DFT results

Task: estimate the PBE result for the orthorhombic ordered CuIn0.5Al1.5(110) surface (Fmm2, no. 42) (6.5-Å-thick slab).
Answer: surface energy 0.85 J/m²

Task: estimate the PBEsol result for the hexagonal Sc2CuGeN4(11-20) surface (P-6m2, no. 187) (6.8-Å-thick slab).
Answer: surface energy 0.68 J/m²

Q: What does PBEsol give for the trigonal cobalt nickel silicide Co2NiSi6(10-10) surface (P-3m1, no. 164) (6.5-Å-thick slab)?
A: The surface energy is 2.13 J/m².

Q: What does vdW-DF-C09 give for the (010) surface of TiNb2N3 (Cmcm) (22.9 Å film) (remark: doubtful: it includes the strain energy of another functional's geometry)?
A: The surface energy is 2.79 J/m².

Q: What does r2SCAN give for the orthorhombic ordered W0.75Mo0.25Si2(010) surface (Immm, no. 71) (11.8-Å-thick slab) (remark: doubtful: it includes the strain energy of another functional's geometry)?
A: The surface energy is 2.59 J/m².

Task: estimate the LDA result for the trigonal ordered Ga0.5Al0.5P(11-20) surface (P3m1, no. 156) (11.5-Å-thick slab) (remark: doubtful: it includes the strain energy of another functional's geometry).
Answer: surface energy 0.99 J/m²

Q: What does PBE give for the tetragonal potassium nickel sulfide KNi2S2(101) surface (I4/mmm, no. 139) (3.7-Å-thick slab)?
A: The surface energy is 0.25 J/m².

Task: estimate the PET-OMAD-S (machine-learned potential) result for the rhombohedral ordered SnS0.2Se0.8(11-20) surface (R-3m, no. 166) (8.4-Å-thick slab).
Answer: surface energy 0.29 J/m²

Q: What does PBE give for the hexagonal hafnium nitride HfN(10-10) surface (P63/mmc, no. 194) (10.9-Å-thick slab)?
A: The surface energy is 2.08 J/m².

Q: What does SevenNet-0 (machine-learned potential) give for the orthorhombic BaFe2OS2(100) surface (Pmmn, no. 59) (3.8-Å-thick slab)?
A: The surface energy is 0.42 J/m².

Task: estimate the r²SCAN+D3(BJ) result for the (010) surface of In2AlP3 (Cc) (3.5 Å film) (remark: doubtful: it includes the strain energy of another functional's geometry).
Answer: surface energy 0.68 J/m²

Task: estimate the PBE result for the (001) surface of tetragonal RuIn3 intermetallic (P42/mnm, no. 136) (7.2-Å-thick slab) (remark: doubtful: it includes the strain energy of another functional's geometry).
Answer: surface energy 1.28 J/m²

Q: What does PBE give for the L10-ordered MnGa(110) surface (7.7-Å-thick slab)?
A: The surface energy is 1.43 J/m².

Task: estimate the PET-OMat-S+D3(BJ) (machine-learned potential) result for the cubic CdSe(110) surface (F-43m, no. 216) (11.0-Å-thick slab).
Answer: surface energy 0.46 J/m²

Q: What does PBEsol give for the monoclinic aluminum indium gallium arsenide AlInGa4As6(010) surface (Cm, no. 8) (18.2-Å-thick slab)?
A: The surface energy is 0.66 J/m².

Task: estimate the PBE result for the trigonal ordered InAs0.75Sb0.25(11-20) surface (P3m1, no. 156) (8.9-Å-thick slab).
Answer: surface energy 0.32 J/m²

Q: What does r²SCAN+SOC give for the monoclinic In3Ga3Sb2As4(010) surface (Cm, no. 8) (19.2-Å-thick slab) (remark: doubtful: it includes the strain energy of another functional's geometry)?
A: The surface energy is 0.58 J/m².

Q: What does PBE give for the orthorhombic chromium arsenide CrAs(010) surface (Pnma, no. 62) (3.6-Å-thick slab)?
A: The surface energy is 0.73 J/m².

Task: estimate the RPBE result for the (0001) surface of hexagonal Li3Bi intermetallic (P63/mmc, no. 194) (17.0-Å-thick slab) (remark: doubtful: it includes the strain energy of another functional's geometry).
Answer: surface energy 0.27 J/m²

Task: estimate the vdW-DF result for the (110) surface of HfSnS4 (Imma) (10.3 Å film) (remark: doubtful: it includes the strain energy of another functional's geometry).
Answer: surface energy 0.43 J/m²

Q: What does r2SCAN give for the tetragonal lithium scandium indium oxide Li2ScInO4(100) surface (I-4m2, no. 119) (10.6-Å-thick slab)?
A: The surface energy is 0.96 J/m².

Measurements on Co (Fm-3m) find a mean surface energy of 2.282 J/m² (high temperature, near melting point).
Q: What does PBE give for the fcc Co(110) surface (5.0-Å-thick slab)?
A: The surface energy is 2.43 J/m².

Q: What does MACE-MPA-0 (machine-learned potential) give for the (001) surface of MoNi4 (I4/m) (5.3 Å film)?
A: The surface energy is 2.70 J/m².

When SiO2 (quartz, P3121) is measured, the mean surface energy is 0.78 J/m² (powder).
Task: estimate the WC result for the (0001) surface of quartz (SiO2) (P3221, no. 154) (5.5-Å-thick slab) (remark: doubtful: it includes the strain energy of another functional's geometry).
Answer: surface energy 2.41 J/m²